At the r2SCAN+rVV10 level, HgPu(SO₄)₂ (No. 12) shows a Hg-site μ_spin magnitude (incl. SOC) of 0.13 μB, a Pu-site μ_spin magnitude (incl. SOC) of 3.60 μB and a total ms (with SOC) of 3.84 μB per formula unit.
At the r2SCAN level, the 119Sn Mössbauer resonance in ScIrSn₂ (No. 63) shows a tin isomer shift referenced to SnO₂ or CaSnO₃ of 1.57 mm/s, a Sn quadrupole splitting of -0.97 mm/s, a Vzz at the Sn nucleus of 11.6 ×10²¹ V/m² and a η of the EFG at Sn of 0.23.
At the r2SCAN level, CaLa₁₂In₃ (No. 123) shows a bulk modulus of 29.1 GPa.
According to r2SCAN+rVV10 shifted to the HSE06 gap, Li₃Ho₂YTe₆ (No. 12) (remark: 4f levels left out) has a computed optical absorption onset relative to Eg of 1.26 eV, a direct absorption edge (α = 10 μm⁻¹) of 2.93 eV, an optical absorption coefficient for vertical transitions at a wavelength of 589 nm of 0.00 per μm and a η_max of an ideal 0.5 μm thick solar cell (direct transitions only) of 3.3 %.